Computed values

We ran r2SCAN on a ruthenium substitutional on indium (RuIn) in indium phosphide (q = +1) and found that its mean Bader charge on 4 P atoms at 2.3 Å from the defect centre is -0.58 e and its mean Bader charge on 11 In atoms at 4.1 Å from the defect centre is 0.81 e.